Calculated properties

- the gas-phase reaction Mo(PhEt)(CO)3 → Mo(CO)3 + PhEt, PhEt: ethylbenzene: a collision-limit estimate on ωB97M-V//PBE0-D3(BJ) (remark: not checked against measurements) log10 of an upper bound on the high-pressure rate constant in s⁻¹ at 200 °C -10.2, log10 of an upper bound on the high-pressure rate constant in s⁻¹ at 300 °C -5.0, log10 of an upper bound on the high-pressure rate constant in s⁻¹ at 400 °C -1.3